r2SCAN gives orthorhombic B2 Be1 C2 [Pmmn, #59] an averaged LO-phonon energy E_LO of 117 meV.